DFT results

| Crystal | System | Method | Remark | Result |
|---|---|---|---|---|
| aminated monoclinic HfO2(001), with 3.8 bridging NH2 and 3.8 bridging OH per nm² | surface Hf atom (bonded to 6 O; 1.7 Å below the adsorbate-free surface's top heavy atom) beside intact adsorbed hexafluoroacetylacetone (enol), coverage 0.95 per nm² | PBEsol ΔSCF on r2SCAN+rVV10 geometries | its lab check passed, but had no case like this; the surface is metastable, as it has a lower form; at best metastable, as a reacted form is lower; a bond of the surface opens; less sure for a transition metal in a compound | Hf 4f7/2 BE shift from the substrate signal 0.05 eV |
| amorphous 1:2:1 indium-gallium-zinc oxide | O atom (bonded to 3 In; 3.56 Å from the defect) at an O vacancy (charge +2; the missing O was bonded to 1 In, 1 Ga and 2 Zn; nearest metals Ga at 2.5 Å, In at 2.6 Å, Zn at 2.6 Å, Zn at 3.4 Å and Ga at 3.5 Å) | r2SCAN | not checked against measurements; a learned potential made the glass; without the cell's charged background, about 0.2 eV higher per unit of positive charge; with the core hole its sign may differ | initial-state O 1s core-level binding energy shift relative to the O average in the defect-free film 0.12 eV; initial-state chemical shift of the O 1s XPS binding energy from the same atom's defect-free value 0.26 eV |